Computed values

At the LDA level, Y2FeAl4Ga2 [I4/mmm] (remark: doubtful: it includes the strain energy of another functional's geometry) shows an energy of mixing from Y2FeGa6 and Y2FeAl6 in the Fm-3m structure of 4.648 meV/atom.